DFT results

With WC, we obtain for CoPtAs [F-43m] a density of states within about 0.2 eV of the Fermi level of 0.871 states/eV per atom, a mean Fermi velocity of 2.698 10⁵ m/s, a largest spin moment on one atom of 0.001 μB and a spin polarisation near the Fermi level of 30.81 %.